Computed values

* strontium copper phosphide SrCu4P2 (R-3m, #166): DFT (r2SCAN) (remark: without LO-TO splitting) highest zone-center phonon frequency 297 cm⁻¹
* Sc-Au-Cu compound Sc2AuCu (Fm-3m, #225): vdW-DF-cx (remark: without LO-TO splitting) highest zone-center phonon frequency 238 cm⁻¹